Calculated properties

MnBiAs2 [Fd-3m, #227] | r2SCAN | magnetization M: 1.01 μB/atom
Rb3Li2Mn3O8 [P2] | r2SCAN+U | magnetization M: 0.00 μB/atom
Ca4Pd5Au3 [P2/m, #10] | r2SCAN | crystallographic density D_x: 9.05 g/cm3 | cohesive energy of the solid: 4.01 eV per atom | N(E_F): 0.332 per eV per atom
AlCrVO7 [P1, #1] | r2SCAN | calculated band gap E_g: 2.16 eV